We ran GW (G₀W₀@PBE) on rhombohedral BiNbLi2O6 [R-3] and found that its calculated Eg (direct) is 2.503 eV.